- a-InGaZnO₄ with OH coverage of 6.9 nm⁻², surface Ga atom (bonded to 3 O, and to C of the adsorbate; 1.0 Å below the adsorbate-free surface's top heavy atom) beside reacted GaMe3 (split into C2H6Ga (on O) and CH3 (on Ga)), surface coverage 0.86 nm⁻²: r²SCAN ΔSCF on r²SCAN+rVV10 geometries (remark: its lab check passed, but had no case like this; one small patch, and a learned potential made the glass; the surface is metastable, as it has a lower form; other products may be lower) core-level Ga 2p3/2 binding-energy shift (relative to the substrate's own line) 0.02 eV, initial-state part of the Ga 2p3/2 shift (relative to the substrate's own line) -0.17 eV, final-state (screening) part of the Ga 2p3/2 shift (relative to the substrate's own line) 0.19 eV